Simulation summary

Crystal & Case & Theory & Remark & Centroid of the majority-spin Mn d resonance in the conduction band, measured from the valence band maximum [eV] & Onset of the majority-spin Mn d-derived states in the conduction band above the VBM [eV] & top of the majority-spin Mn d level in the conduction band above the valence band edge [eV] & Occupancy of the majority-spin Mn d-like state in the CB [%] & Mn contribution to the Mn d level in the conduction band, majority-spin channel [%] \\
\hline
R3m InGaZnO$_4$ with 11.1% of the In atoms replaced by Mn (1.4×10²¹ cm⁻³) & layered Ga/Zn ordering, periodically repeated neutral impurities, r2SCAN lattice of the pure host crystal, spin-orbit coupling not included & DFT-r2SCAN & not checked against measurements & 2.13 & 2.11 & 2.18 & 0.0 & 61 \\